First-principles data

Calculations on triclinic CuV2O6 with r2SCAN+U+rVV10 yield a shear modulus of elasticity of 50 GPa and an elastic modulus (E) of 129 GPa.
With r2SCAN+rVV10, we obtain for BaYb4Te5 (space group R-3m, #166) a shear modulus of elasticity of 29 GPa and an elastic modulus (E) of 70 GPa.